First-principles data

Formula	Space group	System	Method	Remark	Ba 3d binding energy minus that of barium substituting for hafnium in charge state -2 [eV]
monoclinic HfO2	P21/c	Ba on Hf's site next to N on O's site, charge +3, on the O site with 3 Hf at 2.04 to 2.14 Å, atom: Ba with 9 O at 2.31 to 3.19 Å and 1 N at 2.82 Å, part of the defect	PBEsol ΔSCF on r2SCAN geometries	such values missed their lab check, which had only other elements	2.97